r2SCAN with HSE06 band edges gives a V_Ga center in perovskite YGaO3 (Pnma) (remark: further charges may be stable) a spectral width of the emission at T = 300 K (e⁻ capture, initial q = -2) of 0.64 eV.

r2SCAN with HSE06 band edges predicts that a F_O center in tetragonal LiScO2 (I4_1/amd) (remark: further charges may be stable) has a FWHM at 300 K of the luminescence from hole capture by a centre of charge 0 of 0.62 eV.

r2SCAN with HSE06 band edges predicts that a H_i center in CrVO4-type InPO4 (remark: further charges may be stable) has a FWHM at 300 K of the luminescence from hole capture by a centre of charge 0 of 0.82 eV.

r2SCAN with HSE06 band edges predicts that a B_Al center in cubic MgTiIrAl (F-43m) has a FWHM at 300 K of the luminescence from hole capture by a centre of charge -1 of 0.31 eV.

r2SCAN with HSE06 band edges predicts that a Si_B center in tetragonal LiBO2 has a FWHM at 300 K of the luminescence from hole capture by a centre of charge 0 of 1.21 eV.

r2SCAN with HSE06 band edges gives O on F's site in SrMgF4 (Cmc21) (site 4a at 0 0.08 0.57) (remark: further charges may be stable) a spectral width of the emission at T = 300 K (e⁻ capture, initial q = 0) of 0.85 eV.

r2SCAN with HSE06 band edges gives O vacancy in rhombohedral LaAlO3 (R-3c) (remark: further charges may be stable) a FWHM at 300 K of the luminescence from hole capture by a centre of charge +1 of 0.68 eV.

r2SCAN+rVV10 with HSE06 band edges gives a V_Se center in monoclinic Cs2Ac2ZrSe6 (C2/m) (site 8j at 0.21 0.15 0.69) (remark: further charges may be stable) a FWHM at 300 K of the luminescence from hole capture by a centre of charge +1 of 0.41 eV.

r2SCAN with HSE06 band edges predicts that a Ni_Pb center in triclinic Pb2B2O5 (P1) (site 1a at 0.75 0.49 0.17) has a FWHM at 300 K of the luminescence from hole capture by a centre of charge -1 of 0.65 eV.

r2SCAN with HSE06 band edges gives Cr on In's site in InAlP2 (P-4m2) a FWHM at 300 K of the luminescence from hole capture by a centre of charge -1 of 0.22 eV.

r2SCAN with HSE06 band edges gives a V_S center in arsenopyrite (FeAsS) a spectral width of the emission at T = 300 K (e⁻ capture, initial q = +1) of 0.19 eV.

r2SCAN+rVV10 with HSE06 band edges gives Te on Al's site in Al2SiTe (I-42d) a FWHM at 300 K of the luminescence from hole capture by a centre of charge -1 of 0.22 eV.

r2SCAN with HSE06 band edges predicts that a Ba_Rb center in monoclinic Rb4ThMo4O16 (C2/c) (site 8f at 0.23 0.25 0.65) (remark: further charges may be stable) has a FWHM at 300 K of the luminescence from hole capture by a centre of charge 0 of 0.77 eV.

r2SCAN+rVV10 with HSE06 band edges gives interstitial Hg in HgZnSe2 (Pna21) (remark: further charges may be stable) a FWHM at 300 K of the luminescence from hole capture by a centre of charge +1 of 0.32 eV.

r2SCAN with HSE06 band edges predicts that vanadium substituting for cobalt in orthorhombic YCoO3 (Pnma) has a FWHM at 300 K of the luminescence from hole capture by a centre of charge 0 of 0.55 eV.

r2SCAN with HSE06 band edges predicts that a Mg_In center in double perovskite Sr2InTaO6 has a spectral width of the emission at T = 300 K (e⁻ capture, initial q = 0) of 0.68 eV.